Simulation summary

montroydite (HgO) (space group Pnma) / HSE06@PBE / calculated energy band gap 2.17 eV; vs lab value: band gap 1.9 eV (montroydite)
Mo3 Ni1 (space group Pm-3m) / PW91 / density of states N(E) averaged over approximately EF ± 0.2 eV 0.859 states/eV per atom / mean Fermi speed 5.036 10⁵ m/s / Voigt–Reuss–Hill shear modulus 78.68 GPa / Hill-averaged Young's modulus 212.8 GPa / elastic stiffness c11 286.8 GPa / elastic stiffness c12 216.3 GPa
Cu3 Pd3 Sn2 (space group R-3m) / DFT (PBE) / V/N 15.5 A^3/atom
Co4 Ni1 Si10 (space group Immm) / r2SCAN meta-GGA / cell parameter a 3.761 angstrom / b 5.316 angstrom / c lattice constant 18.83 angstrom / volumetric mass density 5.075 g cm⁻³ / mean nearest-neighbor separation 2.290 angstrom / shortest Si nearest-neighbour distance 2.281 angstrom
cubic K3Sb (space group Fm-3m), at 3 GPa / DFT-LDA / calculated energy band gap 1.46 eV; vs lab value: K3Sb (cubic, Fm-3m): band gap 1.4 eV (p-type)
ordered In0.5Ga0.5P (space group P3m1) / DFT-LDA / formation energy -0.28 eV atom⁻¹
Ag1 Bi1 Eu1 (space group P6_3/mmc), +3% biaxial strain in (0001), no Poisson relaxation / DFT (PBE) / total magnetic moment per atom 2.34 μ_B/atom
Ge1 Ni3 Pt1 Si3 (space group Pm), (010) biaxial strain, ε = +2% / DFT (PBE) / maximum distance from Pt to its first-shell neighbors 2.911 angstrom / lattice strain perpendicular to the (010) planes -2.636 %